DFT results

The reaction O-H* + Zr(NMe2)4 → O-Zr(NMe2)3* + HNMe2 (Zr(NMe2)4 = tetrakis(dimethylamido)zirconium) on O-covered TiN(111) (1 ML O in the sites the next N layer would occupy), 1/3 of the O carrying H (supercell area of 0.93 nm²) was studied in optB88-vdW//r2SCAN+rVV10 (remark: r2SCAN+rVV10 missed its lab check on barriers; from a constrained structure, not a true saddle), where its transition-state energy relative to the separated reactants equals -1.82 eV.
The reaction HfCl4 → HfCl3* + Cl* at a full inhibitor layer of bis(dimethylamino)dimethylsilane (bound by SiMe2(NMe2)2 → SiC6H17N2* + ½ H2; 1.2 per nm²) on clean Pt(111) (supercell area of 1.67 nm²) was studied in optB88-vdW//r2SCAN+rVV10 (remark: not checked against measurements), where its transition-state energy relative to the separated reactants equals -2.12 eV, its activation barrier relative to the adsorbed state equals 0.37 eV, its E_TS(inhibited) − E_TS(uninhibited), each at its best site equals -0.89 eV and its reaction energy from the separated reactants to the adsorbed products equals -2.20 eV.
Within r2SCAN+rVV10, the reaction O-H* + Mn(EtCp)2 → O-Mn(EtCp)* + EtCpH (first ligand exchange) on alpha-cristobalite SiO2 (101) surface, single silanol coverage 4.9 /nm² (surface supercell of 1.63 nm²) (remark: this method missed its lab check on barriers; a higher saddle may lie on the way; a spin crossing wasn't calculated; the gas's spin state is unsure) is found to have a transition-state energy relative to the separated reactants of -0.68 eV.
The reaction RuO4 → RuO4* (between the inhibitors) at a full inhibitor layer of butanoic acid (bound by nPrCOOH → C4H7O2* + ½ H2; 6.1 per nm²) on clean Cu(111) (supercell area of 1.48 nm²) was studied in optB88-vdW//r2SCAN+rVV10 (remark: not checked against measurements; the inhibitors move aside, over an unknown barrier; the top may be a constrained point on the way into the layer), where its transition-state energy relative to the separated reactants equals 1.07 eV.